DFT results

Formula & Case & Theory & Remark & Result \\
\hline
the aqueous cleavage of the Ge-Ge bond of GeH2F-GeH3 (a cluster model of germanium) by F⁻ & 3 further explicit waters, etchant at 1 mol/L, an alternative to the lowest path found, associative path & ωB97M-V/SMD//B3LYP-D4 & this method missed its lab check; rough, as a constrained structure stands in for a saddle; ωB97M-V's barriers for Ge and SiGe are far above those from measured etch rates & maximum Gibbs energy rise from the reactants or any minimum to a later transition state at 25 °C 127.0 kJ mol⁻¹ \\
splitting of the Si–Si linkage in Si(OH)3-SiH3 (a molecular model of silicon) by the combined action of HF and H3O⁺ in water & 3 further explicit waters, etchant at 1 mol/L, its parts already together, an alternative to the lowest path found, associative path & PBE0-D3(BJ)/SMD//B3LYP-D4 & this method missed its lab check & maximum Gibbs energy rise from the reactants or any minimum to a later transition state at 25 °C 105.0 kJ mol⁻¹ \\
the aqueous oxidation of the Ge-Si bond of Ge(SiH3)(OH)2-SiH3 (a cluster model of SiGe) by H2O2 & 6 further explicit waters, etchant at 1 mol/L, an alternative to the lowest path found, multistep oxidation & ωB97M-V/SMD//B3LYP-D4 & this method missed its lab check; ωB97M-V's barriers for Ge and SiGe are far above those from measured etch rates & maximum Gibbs energy rise from the reactants or any minimum to a later transition state at 25 °C 102.9 kJ mol⁻¹ \\
cleavage of the In–Sb bond by HBr in water for the InCl2(H2O)-SbH2 cluster model of InSb & 3 further explicit waters, etchant at 1 mol/L, its parts already together, an alternative to the lowest path found, a path on which the metal first binds the new group & ωB97M-V/C-PCM//B3LYP-D4 & this method missed its lab check; the metal has fewer neighbors than in many solids, so may react far more easily than its film; the metal may hold too few waters; ωB97M-V's barriers on metals are below measured ones & maximum Gibbs energy rise from the reactants or any minimum to a later transition state at 25 °C 105.9 kJ mol⁻¹ \\
Si(OSiH3)(OH)2–CH3 + HF (aqueous Si–C cleavage, low-k organosilicate cluster model) & 3 further explicit waters, etchant at 1 mol/L, associative path & ωB97M-V/C-PCM//B3LYP-D4 & this method missed its lab check & maximum Gibbs energy rise from the reactants or any minimum to a later transition state at 25 °C 170.2 kJ mol⁻¹; per-bond log10 TST rate (rate in s⁻¹) for 1 M etchant at T = 25 °C -17.0 \\
Si–Si bond breaking by H3PO4 attack on Si(SiH3)2(OH)-SiH3 in water (cluster model for Si) & 3 further explicit waters, etchant at 1 mol/L, direct path with no adduct & PBE0-D3(BJ)/SMD//B3LYP-D4 & this method missed its lab check & maximum Gibbs energy rise from the reactants or any minimum to a later transition state at 25 °C 120.7 kJ mol⁻¹; per-bond log10 TST rate (rate in s⁻¹) for 1 M etchant at T = 25 °C -8.3 \\
OH⁻-mediated Sc–O bond scission in the Sc2O3 model cluster ScF2(H2O)-OSc(OH)2(H2O) in water & 3 further explicit waters, etchant at 1 mol/L, hydrolysis & r²SCAN-D4/SMD//B3LYP-D4 & this method missed its lab check; the metal has fewer neighbors than in many solids, so may react far more easily than its film; the metal may hold too few waters; ωB97M-V's barriers on metals are below measured ones; forms with a further bridge, which can be much lower, were left out & maximum Gibbs energy rise from the reactants or any minimum to a later transition state at 25 °C 45.8 kJ mol⁻¹; per-bond log10 TST rate (rate in s⁻¹) for 1 M etchant at T = 25 °C 4.8 \\
aqueous cleavage of the Si-O bond of Si(OSi(OH)3)2F-OSi(OH)3 (a cluster model of SiO2) by water & 3 further explicit waters, in pure water, an alternative to the lowest path found, associative path & ωB97M-V/SMD//B3LYP-D4 & this method missed its lab check & maximum Gibbs energy rise from the reactants or any minimum to a later transition state at 25 °C 66.1 kJ mol⁻¹ \\
Si(NH2)3-N(SiH3)2 + H2SO4 reaction in water (Si–N bond breaking, silicon nitride cluster model) & 3 further explicit waters, etchant at 1 mol/L, its parts already together, an alternative to the lowest path found, associative path & PBE0-D3(BJ)/SMD//B3LYP-D4 & this method missed its lab check; ωB97M-V's Si-N barriers are far below those from measured etch rates & maximum Gibbs energy rise from the reactants or any minimum to a later transition state at 25 °C 76.5 kJ mol⁻¹ \\
silicon–chlorine bond hydrolysis in SiCl3-Cl by liquid water & 3 further explicit waters, in pure water, an alternative to the lowest path found, associative path & r²SCAN-D4/SMD//B3LYP-D4 & this method missed its lab check & maximum Gibbs energy rise from the reactants or any minimum to a later transition state at 25 °C 49.4 kJ mol⁻¹ \\
Si–O scission in Si(OH)3-OH by H2F3⁻(aq) & 3 further explicit waters, etchant at 1 mol/L, associative path & LC-ωPBE-D3(BJ)/SMD//B3LYP-D4 & this method missed its lab check & maximum Gibbs energy rise from the reactants or any minimum to a later transition state at 25 °C 54.7 kJ mol⁻¹; per-bond log10 TST rate (rate in s⁻¹) for 1 M etchant at T = 25 °C 3.2 \\
the aqueous cleavage of the Si-N bond of SiF3-N(SiH3)2 (a cluster model of silicon nitride) by OH⁻ with N(CH3)4⁺ & 3 further explicit waters, etchant at 1 mol/L, its parts already together, associative path & ωB97M-V/SMD//B3LYP-D4 & this method missed its lab check; ωB97M-V's Si-N barriers are far below those from measured etch rates & maximum Gibbs energy rise from the reactants or any minimum to a later transition state at 25 °C 86.2 kJ mol⁻¹; lg(k/s⁻¹) per bond from Eyring theory at 25 °C and c(preassociated etchant) = 1 mol/L -2.3 \\
aqueous reaction Si(NH2)2F-NHSiH3 + HF2⁻ (Si–N scission, SiN_x cluster model) & 2 further explicit waters, etchant at 1 mol/L, an alternative to the lowest path found, associative path & LC-ωPBE-D3(BJ)/SMD//B3LYP-D4 & this method missed its lab check; ωB97M-V's Si-N barriers are far below those from measured etch rates & maximum Gibbs energy rise from the reactants or any minimum to a later transition state at 25 °C 62.9 kJ mol⁻¹ \\
aqueous cleavage of the Ge-Si bond of GeH-Si at a corner of a ten-atom cage cut from silicon and capped with H, as on a (111) face, with Si elsewhere (a cluster model of SiGe) by F⁻ & 3 further explicit waters, etchant at 1 mol/L, direct path with no adduct & ωB97M-V/SMD//B3LYP-D4 & this method missed its lab check; ωB97M-V's barriers for Ge and SiGe are far above those from measured etch rates & maximum Gibbs energy rise from the reactants or any minimum to a later transition state at 25 °C 169.2 kJ mol⁻¹; per-bond log10 TST rate (rate in s⁻¹) for 1 M etchant at T = 25 °C -16.8; log_10 of the per-bond second-order Eyring rate constant (M⁻¹ s⁻¹) at 25 °C in the dilute limit -16.8 \\
the aqueous cleavage of the Si-O bond of Si(OH)3-OH by HF with HCl & 3 further explicit waters, etchant at 1 mol/L, its parts already together, associative path & PBE0-D3(BJ)/SMD//B3LYP-D4 & this method missed its lab check & maximum Gibbs energy rise from the reactants or any minimum to a later transition state at 25 °C 59.4 kJ mol⁻¹; lg(k/s⁻¹) per bond from Eyring theory at 25 °C and c(preassociated etchant) = 1 mol/L 2.4 \\
aqueous-phase oxidation of Si(OH)3-SiH3 (a model cluster for silicon) by HO2⁻ at the Si-Si bond & 4 further explicit waters, etchant at 1 mol/L, multistep oxidation & LC-ωPBE-D3(BJ)/SMD//B3LYP-D4 & this method missed its lab check & maximum Gibbs energy rise from the reactants or any minimum to a later transition state at 25 °C 69.8 kJ mol⁻¹; per-bond log10 TST rate (rate in s⁻¹) for 1 M etchant at T = 25 °C 0.6 \\
aqueous reaction of HCl with [In(OH)3-NH2]⁻, a cluster representing InN in base, to break the In-N bond & 3 further explicit waters, etchant at 1 mol/L, its parts already together, a path on which the metal first binds the new group & LC-ωPBE-D3(BJ)/SMD//B3LYP-D4 & this method missed its lab check; the metal has fewer neighbors than in many solids, so may react far more easily than its film; the metal may hold too few waters; ωB97M-V's barriers on metals are below measured ones & maximum Gibbs energy rise from the reactants or any minimum to a later transition state at 25 °C 38.0 kJ mol⁻¹; lg(k/s⁻¹) per bond from Eyring theory at 25 °C and c(preassociated etchant) = 1 mol/L 6.1 \\
aqueous cleavage of the Ga-N bond of [Ga(OH)3-NH2]⁻ (a cluster model of GaN in an alkali) by F⁻ & 3 further explicit waters, etchant at 1 mol/L, an alternative to the lowest path found, a path on which the metal first binds the new group & r²SCAN-D4/SMD//B3LYP-D4 & this method missed its lab check; continuum solvation is poor at so high a charge; the metal has fewer neighbors than in many solids, so may react far more easily than its film; the metal may hold too few waters; ωB97M-V's barriers on metals are below measured ones & maximum Gibbs energy rise from the reactants or any minimum to a later transition state at 25 °C 41.9 kJ mol⁻¹ \\
cleavage of the Ge–Si bond by NH3 in water for the Ge(SiH3)(OH)2-SiH3 cluster model of SiGe & 3 further explicit waters, etchant at 1 mol/L, an alternative to the lowest path found, associative path & ωB97M-V/C-PCM//B3LYP-D4 & this method missed its lab check; ωB97M-V's barriers for Ge and SiGe are far above those from measured etch rates & maximum Gibbs energy rise from the reactants or any minimum to a later transition state at 25 °C 143.7 kJ mol⁻¹ \\
aqueous cleavage of the Si-N bond of SiCl(OH)2-NHSiH3 (a cluster model of nitride with leftover Cl) by water & 3 further explicit waters, in pure water, associative path & PBE0-D3(BJ)/SMD//B3LYP-D4 & this method missed its lab check; ωB97M-V's Si-N barriers are far below those from measured etch rates & maximum Gibbs energy rise from the reactants or any minimum to a later transition state at 25 °C 53.7 kJ mol⁻¹; base-10 logarithm of the per-bond Eyring rate (s⁻¹) in neat water at 25 °C 3.4 \\
the aqueous cleavage of the Ge-Si bond of GeH2(SiH3)-SiH3 (a cluster model of SiGe) by HF2⁻ & 3 further explicit waters, etchant at 1 mol/L, direct path with no adduct & ωB97M-V/C-PCM//B3LYP-D4 & this method missed its lab check; ωB97M-V's barriers for Ge and SiGe are far above those from measured etch rates & maximum Gibbs energy rise from the reactants or any minimum to a later transition state at 25 °C 167.9 kJ mol⁻¹; per-bond log10 TST rate (rate in s⁻¹) for 1 M etchant at T = 25 °C -16.6 \\
aqueous Si-O scission with the HF/H3O⁺ pair as the etchant (Si(OSiH3)2(OH)-OSiH3 cluster for SiO2) & 3 further explicit waters, etchant at 1 mol/L, its parts already together, associative path & ωB97M-V/SMD//B3LYP-D4 & this method missed its lab check & maximum Gibbs energy rise from the reactants or any minimum to a later transition state at 25 °C 68.4 kJ mol⁻¹; lg(k/s⁻¹) per bond from Eyring theory at 25 °C and c(preassociated etchant) = 1 mol/L 0.8 \\
Si-N bond breaking by H2O (aqueous, Si3N4 cluster model Si(OH)3-NH2) & 4 further explicit waters, in pure water, an alternative to the lowest path found, associative path & ωB97M-V/C-PCM//B3LYP-D4 & this method missed its lab check; ωB97M-V's Si-N barriers are far below those from measured etch rates & maximum Gibbs energy rise from the reactants or any minimum to a later transition state at 25 °C 68.2 kJ mol⁻¹ \\
the aqueous cleavage of the Si-N bond of Si(OH)2-NH in the ring Si(OH)2NH(SiH2NH) (a cluster model of silicon nitride) by HF with H3O⁺ & 3 further explicit waters, etchant at 1 mol/L, its parts already together, an alternative to the lowest path found, associative path & ωB97M-V/SMD//B3LYP-D4 & this method missed its lab check; rough, as a constrained structure stands in for a saddle; ωB97M-V's Si-N barriers are far below those from measured etch rates & maximum Gibbs energy rise from the reactants or any minimum to a later transition state at 25 °C 15.3 kJ mol⁻¹ \\